DFT results

At the r2SCAN ΔSCF on r2SCAN+rVV10 geometries level, a Sb atom (in C6H18ClSb2Si2; bonded to 2 Si and Sb) of the adsorbed product of the step O-SbCl2* + Sb(SiMe3)3 → O-SbCl(Sb(SiMe3)2)* + SiMe3Cl (earlier: SbCl3 binds at O-H and loses Cl as HCl) on SiO2(101) (α-cristobalite, single SiOH: 4.9 nm⁻²) (surface coverage 0.61 nm⁻²) (remark: not checked against measurements; the product may have lower forms) shows an initial-state part of the Sb 3d5/2 shift (relative to Sb bonded to 3 Si in gaseous Sb(SiMe3)3) of 1.04 eV.

At the r2SCAN+rVV10 level, the reaction O-AlMeCl* + H2O → O-AlCl(OH)* + CH4 (co-reactant's ligand exchange; following O-H* + AlMe2Cl → O-AlMeCl* + CH4; the grafted Al is bonded to one O and one OH of the surface) on hydroxylated monoclinic-phase HfO2 (-111), OH site density 2.3 per nm² terminal plus 2.3 per nm² bridging (surface supercell of 1.31 nm²) shows a length of the newly formed Al-O bond in the product of 1.69 Å.